Q: What does TASK on r²SCAN geometries give for α-phase Ga₂O₃ (space group R-3c) with 4.17% of the O atoms replaced by F (2.6×10²¹ cm⁻³) (periodic neutral impurities, r2SCAN lattice of the undoped host, spin-orbit coupling neglected) (remark: not checked against measurements)?
A: The Fermi level above the conduction band edge (undoped host with as many electrons in rigid bands) is 1.726 eV and the density of states at the Fermi level (undoped host with as many electrons in rigid bands) is 3.1e+21 per eV per cm³.

Task: estimate the rev-vdW-DF2 result for solid Sc(C11H20NO2)3 (C11H20NO2 has SMILES COCCN=C(C)C=C([O-])C(C)(C)C) (molecular crystal, SG P1̄, 2 f.u./primitive cell, hypothetical packing modeled on the Er analog).
Answer: density 1.212 g/cm³

Task: estimate the RPBE ΔSCF on r²SCAN+rVV10 geometries result for a C atom (bonded to 2 O, and to Al of the surface) of intact adsorbed CO2 on bare Al(111) (coverage 0.91 per nm²) (remark: not checked against measurements; at best metastable, as a reacted form is lower).
Answer: core-level C 1s binding-energy shift (relative to C bonded to 2 O in gaseous CO2, after adding the adsorbate-free surface's work function) -7.36 eV

Q: What does optB88-vdW//rev-vdW-DF2 give for the elementary step Pt(PF₃)* + * → Pt* + PF₃* on Pt(111) (remark: the same calculation in rev-vdW-DF2 missed its lab check)?
A: The activation barrier from the adsorbed reactant is 0.57 eV.

Task: estimate the HSE06 on r²SCAN+rVV10 geometries result for S-substituted zinc blende Zn₀.₆₇Mg₀.₃₃O (2.08% of anion sites) (zero stress, one Zn₃₂Mg₁₆O₄₇S special quasirandom structure (SQS)) (remark: not checked against measurements).
Answer: energy relative to the wurtzite phase 32.0 meV per formula unit

Task: estimate the HSE result for the complex formed by a S-for-O substitution and a Sr-for-Hf substitution in monoclinic hafnium(IV) oxide in P2₁/c, #14 (charge +1, spin 1/2, on the O site with 3 Hf at a mean 2.08 Å, about C1 symmetry, nucleus: O with 1 S at 1.66 Å, 2 Hf at 2.19 to 2.25 Å and 1 Sr at 2.46 Å, 1.66 Å from the atom with the most spin) (remark: this charge is never the stable one).
Answer: isotropic ¹⁷O hyperfine coupling a -23.7 MHz, axial ¹⁷O hyperfine coupling b (A∥ = a + 2b) -24.9 MHz, quadrupole coupling eQVzz/h of ¹⁷O -8.06 MHz, field-gradient asymmetry η 0.17, net spin on the atom (in its Voronoi cell) 0.137 electrons and net s spin on the atom (in its PAW sphere) 0.004 electrons

Task: estimate the r²SCAN result for C on B's site next to C on N's site in BN in F-43m (charge 0, C3v symmetry).
Answer: bond length C-C (at the defect) 1.495 Å and net spin moment 0 μB

Task: estimate the binary-encounter-Bethe (BEB) theory on G0W0 levels//ωB97X-D3(BJ) result for gaseous AsCl2Br (name: bromodichloroarsine) (remark: not checked against measurements).
Answer: total electron-impact ionization cross section at 12 eV 0.433 Å², total electron-impact ionization cross section at 15 eV 2.58 Å², total electron-impact ionization cross section at 20 eV 6.36 Å², total electron-impact ionization cross section at 30 eV 11.1 Å², total electron-impact ionization cross section at 50 eV 14.4 Å² and total electron-impact ionization cross section at 70 eV 14.7 Å²

Q: What does rev-vdW-DF2 give for the reaction SiH3N(CH3)2* → N(CH3)2* + SiH3* on Ni-terminated δ-Ni2Si(100) (axes b < a < c) precovered with 5.7 CO per nm² (1.05 nm² of surface per periodic cell) (remark: this method missed its lab check on clean surfaces' barriers; the layer rearranges into a higher form than its reference, and a lower one may exist; an adsorbed state may be short-lived; it may split as it lands; only an estimate, as no saddle converged)?
A: The activation barrier from the adsorbed reactant is 0.82 eV.

Task: estimate the LAK on r²SCAN geometries result for 4H-SiC (space group P6₃mc) with 1.56% of the Si atoms replaced by Se (7.6×10²⁰ cm⁻³) (neutral dopants periodically arranged on quasi-cubic sites (4 C neighbors, symmetry 3m), undoped lattice constants from r2SCAN, SOC omitted) (remark: not checked against measurements; another form is close in energy, and other methods may prefer it).
Answer: mean energy of the Se p level in the conduction band (above the valence band edge) 3.31 eV, bottom of the Se p level in the conduction band (above the valence band edge) 3.16 eV, top of the Se p level in the conduction band (above the valence band edge) 3.47 eV, filling of the Se p level in the conduction band 0.0 % and share on Se of the Se p level in the conduction band 29 %

Task: estimate the LAK with a full core hole on r²SCAN geometries result for an O atom (of a hydroxyl; neighbours Zn at 1.99 Å (which has 4 O), In at 2.17 Å (6 O), Ga at 2.27 Å (5 O); H at 0.982 Å; 0.98 Å from the defect) at interstitial H (charge +1; as a hydroxyl; nearest metals Zn at 2.3 Å, Ga at 2.6 Å, Ga at 2.7 Å, In at 2.9 Å and Zn at 2.9 Å) in In-Ga-Zn oxide (amorphous, 1:1:4 metal atomic ratio) (remark: such values missed their lab check; a learned potential made the glass).
Answer: shift of the onset of the O K-edge absorption (relative to the same atom without the defect) 1.63 eV and shift of the centroid of the O K-edge absorption (relative to the same atom without the defect) 1.05 eV

Task: estimate the transition-state theory with Eckart tunneling on PBE0-D3(BJ)//ωB97X-D3(BJ) result for the gas-phase protolysis Pt(MeCp)(CH3)(OH)2 + H2O → Pt(MeCp)(OH)3 + CH4 (remark: the same calculation in ωB97M-V missed its lab check on rates).
Answer: log10 of the rate constant in cm³ molecule⁻¹ s⁻¹ (100 °C, high-pressure limit) -40.6, log10 of the rate constant in cm³ molecule⁻¹ s⁻¹ (200 °C, high-pressure limit) -35.1, log10 of the rate constant in cm³ molecule⁻¹ s⁻¹ (300 °C, high-pressure limit) -31.4 and log10 of the rate constant in cm³ molecule⁻¹ s⁻¹ (400 °C, high-pressure limit) -28.7

Q: What does r²SCAN give for non-polar orthorhombic (Pbcn) HfO2 with La on 6.25% of the cation sites and Nb on 6.25% of the cation sites (clamped to the polar phase's (001) plane at -2% biaxial strain, in its own lowest orientation, one quasi-random Hf28La2Nb2O64 cell) (remark: not checked against measurements)?
A: The shortest edge of the pseudocubic cell is 4.969 Å, the middle edge of the pseudocubic cell is 5.171 Å and the longest edge of the pseudocubic cell is 5.747 Å.

Task: estimate the r²SCAN + T-matrix and Boltzmann transport result for a Gd-for-Ga substitution in beta-gallium sesquioxide (octahedral Ga position, charge q = 0, defect density 1e20 cm⁻³, isotropic average) (remark: this method missed its lab check).
Answer: lattice thermal conductivity at 200 K 19.8 W/(m K), lattice thermal conductivity at 400 K 10.3 W/(m K) and lattice thermal conductivity at 600 K 7.16 W/(m K)

Task: estimate the HSE06 ΔSCF on r²SCAN geometries result for an O atom (neighbours Ga at 1.81 Å (which has 4 O), Ga at 1.85 Å (4 O), Ga at 2.17 Å (4 O); 2.59 Å from the defect) at an O vacancy with one H 2.6 Å away (charge -1; as H on metal; the missing O was bonded to 3 Ga; the metals nearest to the vacant site are Ga at 1.4 Å, Ga at 1.6 Å, Ga at 2.2 Å, Ga at 3.4 Å and Zn at 3.4 Å) in amorphous Ga-Zn oxide (Ga:Zn = 2:1) (remark: not checked against measurements; a learned potential made the glass; metals trap two of the electrons; without the cell's charged background, about 0.2 eV higher per unit of positive charge).
Answer: core-level O 1s binding-energy shift (relative to its element's mean in the defect-free film) -0.18 eV

Q: What does r²SCAN give for an interstitial B atom in niobium disilicide in P6₂22, #180 (ground-state configuration, B adjacent to 4 Si and 4 Nb)?
A: The Bader charge of B is -2.14 e and the Bader volume of B is 12.9 Å³.

Q: What does rev-vdW-DF2 give for COOH on CH₂CHCHCH₂/Mo(110) at a precoverage of 1.8 CH₂CHCHCH₂/nm² (1.12 nm² of surface per periodic cell) (remark: the layer has a lower arrangement that the search missed)?
A: The shortest bond from adsorbate O to surface Mo is 2.19 Å, the shortest bond from adsorbate C to surface Mo is 2.10 Å, the longest O-C bond length within the adsorbate is 1.42 Å and the O-H bond length within the adsorbate is 0.99 Å.

Q: What does HSE give for H_i defect in amorphous Sn-Zn oxide, cation ratio Sn:Zn = 2:1 (remark: a learned potential made the glass; not checked against measurements; leaves out levels buried in the valence band; some of its traps are shallow in r2SCAN, and may ionise in a larger cell)?
A: The standard deviation over sites of the filled Kohn-Sham defect level (charge -1, as a hydroxyl beside two trapped electrons) is 0.62 eV.

Task: estimate the r²SCAN result for vacancy-mediated Mn diffusion in titanium carbosilicide in P6₃/mmc, #194 (Si-site substitutional–vacancy pair, vacancy also on the Si site) (remark: this method missed its lab check; diffusion in real samples may be far faster).
Answer: activation energy of diffusion with equilibrium vacancies (against bulk Si) 2.83 eV

Task: estimate the r²SCAN+rVV10 on rev-vdW-DF2 geometries result for an ordered monolayer of the aminosilane C10H17NSi (O-H* + R-SiMe2(NMe2) → O-SiMe2R* + HNMe2, R = phenyl) on Si(111), with one OH on each top Si atom (2.61 molecules per nm², 2 per cell) (remark: this kind of calculation missed its lab check; such changes were mostly too negative).
Answer: change in work function on coating (the step in the vacuum level, with no band bending) -0.09 eV

Task: estimate the r²SCAN ΔSCF on r²SCAN+rVV10 geometries result for a C atom (in C5HF6O2, which has no bond to the surface; bonded to O and 2 C; one of 2 alike) of reacted hexafluoroacetylacetone (enol) (split into C5HF6O2 (with no bond to the surface) and H (on O)) on hydroxylated α-Al2O3(0001), with 15.3 bridging OH per nm² (coverage 0.73 per nm²) (remark: not checked against measurements; other products may be lower; less sure, as electrons probably drifted into a level that the hole pulls down).
Answer: core-level C 1s binding-energy shift (relative to C bonded to O and 2 C in gaseous Hhfac, a mean over 2 such atoms) -2.75 eV and final-state (screening) part of the C 1s shift (relative to C bonded to O and 2 C in gaseous Hhfac, a mean over 2 such atoms) -0.94 eV

Q: What does PBE0-D3(BJ)/SMD//B3LYP-D4 give for the aqueous cleavage of the Ge-F bond of Ge(OH)3-F by HF (3 further explicit waters, etchant at 1 mol/L, associative path) (remark: this method missed its lab check; the change with temperature is unreliable)?
A: The log10 of the Eyring rate per bond in s⁻¹ (80 °C, 1 mol/L of etchant) is 7.4.

Q: What does DD-r²SCAN give for an Au-for-Si substitution in 3C-carborundum (overall spin moment 2 μB when the defect charge is -1, 1 μB when it is -2) (remark: the spin is unsure)?
A: The mass-weighted displacement ΔQ between the charge states (-1/-2) is 0.94 amu^½ Å and the largest displacement of an atom between the charge states (-1/-2) is 0.05 Å.

Task: estimate the r²SCAN+rVV10 result for the etch step (*O)SiF3 + H2O(g) → *OH + SiF3(OH)(g) (H2O breaking the last Si-O back bond; once the site has reacted with 2 HF; the site also has a dative bond to *NH2) on amorphous Si₂N₂O surface with 1.7 NH₂/nm², 3.4 OH/nm² and 3.4 NH/nm² (Si site (starting bonds F 1.64, F 1.64, F 1.67, N 1.74, O 1.77 Å) whose 1.77 Å bond is broken, cell area 1.18 nm²) (remark: one patch of a glass that a learned potential made; one site of one small amorphous model; the reference surface relaxed to a lower form; the surface is metastable, as it has a lower form).
Answer: highest occupied level of the slab (before the step, relative to vacuum) -5.84 eV and lowest unoccupied level of the slab (before the step, relative to vacuum) -1.37 eV